## Tl3Mn2ZrTe6 in C2/m
r2SCAN+rVV10 results
manganese site moment: 4.36 μB
zirconium site moment: 0.12 μB

## Cs$_3$NaIn$_2$Br$_6$ in C2/m
r2SCAN with spin–orbit coupling results
spin-orbit-induced spin splitting in the valence band: 0.00 meV
valence-band spin-splitting coefficient α: 0.00 eV Å
conduction-electron spin splitting: 0.00 meV
conduction band spin splitting parameter α$_c$: 0.00 eV Å

## Cs2RbOF in Cmcm
r2SCAN+rVV10 shifted to the HSE06 gap results
direct-transition absorption onset at α = 1 × 10⁴ cm⁻¹: 3.25 eV
theoretical excess of the optical onset over the energy gap: 0.35 eV
direct-transition absorption onset at α = 10 × 10⁴ cm⁻¹: 4.22 eV
α at 589 nm (direct transitions only): 0.00 per μm
limiting efficiency of a 0.5-micrometre-thick solar cell based on the direct absorption spectrum: 2.3 %

## FeCoP$_4$ in P2/m
r²SCAN results
Fe-site V$_{zz}$: 6.62 ×10²¹ V/m²
Fe quadrupolar asymmetry parameter η$_Q$: 0.92
Co-site V$_{zz}$: -7.85 ×10²¹ V/m²
Co quadrupolar asymmetry parameter η$_Q$: 0.96
Co quadrupolar coupling constant C$_Q$ (absolute value): 79.7 MHz
max. NQR freq. (Co): 15.4 MHz

## TlIn2NpBr6 in R3
r2SCAN+rVV10 results
m$_e$* in the ab plane: 42 m0
electron effective mass along c: 21 m0

## C10H8AgN2O10V4 in P-1
r2SCAN+rVV10 results
degree of spin polarization of the current: 100 %

## KLiY$_2$Cl$_8$ in P2/m
r2SCAN+rVV10 results
mean Bader basin volume V$_{Bader}$ of K: 19.7 Å^3
mean Bader basin volume V$_{Bader}$ of Li: 4.0 Å^3
mean Bader basin volume V$_{Bader}$ of Y: 14.2 Å^3
mean Bader basin volume V$_{Bader}$ of Cl: 34.2 Å^3

## Zn$_3$Al$_7$ in C2/m
r²SCAN results
unscreened intraband plasma energy: 11.00 eV
lowest of the three principal unscreened plasma energies: 10.68 eV
ħω of the lowest plasmon: 15.60 eV
negative of the ratio of the real to the imaginary part of the permittivity at 633 nm: 0.83
solar absorptivity of the opaque material: 11 %
fraction of daylight transmitted by a 10-nm-thick film: 7 %

## Rb2PbS2 in P21/c
r2SCAN+rVV10 results
NN Pb–S separation: 2.66 Å
NN Rb–S separation: 3.27 Å

## MoPt$_{14}$Cu in P4/mmm
r²SCAN results
Cu quadrupolar coupling constant C$_Q$ (absolute value): 4.06 MHz
max. NQR freq. (Cu): 2.03 MHz

## VMoCoPt in Pmmm
r²SCAN results
λ at the reflectance dip: 610 nm
reflectance R(λ$_{dip}$): 62 %

## Tl$_2$VBr$_2$Cl$_4$ in Immm
r2SCAN+U+rVV10 results
net spin moment: 0.00 μB/atom

## Ag$_8$Se in I4/mmm
r²SCAN results
DOS(E$_F$): 0.22 per eV per atom

## La$_2$Ni$_8$P in Amm2
r²SCAN results
maximum spin moment within an atomic sphere: 0.33 μB

## Ga$_4$Al$_5$ in Cmmm
r²SCAN results
Fermi-level DOS projected onto Ga 4s orbitals (per eV per Ga atom): 0.10
Fermi-level DOS projected onto Ga 4p orbitals (per eV per Ga atom): 0.27
Fermi-level DOS projected onto Al 3p orbitals (per eV per Al atom): 0.21

## Sr$_2$LaIrO$_6$ in R$\bar{3}$
r²SCAN results
Fermi-level DOS projected onto Sr 4d orbitals (per eV per Sr atom): 0.026
Fermi-level DOS projected onto La 5d orbitals (per eV per La atom): 0.056
Fermi-level DOS projected onto La 4f orbitals (per eV per La atom): 0.021
Fermi-level DOS projected onto Ir 5d orbitals (per eV per Ir atom): 0.90
Fermi-level DOS projected onto O 2p orbitals (per eV per O atom): 0.10